Crystal & System & Functional & Remark & Mean energy of the majority-spin V d level in the valence band relative to the VBM [eV] & Bottom of the majority-spin V d level in the valence band (above the valence band edge) [eV] & top of the V d level in the VB, majority spin, relative to the VBM [eV] & Electron occupancy of the resonant majority-spin V d level in the valence band [%] & Share on V of the majority-spin V d level in the valence band [%] \\
\hline
Si$_3$Ge:V (P-4m2, [V] = 7.5×10²⁰ cm⁻³, 2.08% of Si sites) & chemically ordered alloy, neutral supercell dopants, site coordinated by 2 Si + 2 Ge, host r2SCAN lattice constants, mm2 site symmetry, SOC neglected & TASK on r²SCAN geometries & not checked against measurements; another form is close in energy, and other methods may prefer it & -0.64 & -1.43 & -0.29 & 100 & 51 \\